According to PBEsol, Sr3PbTe4 [Pmmm] has a theoretical bandgap energy of 1.62 eV.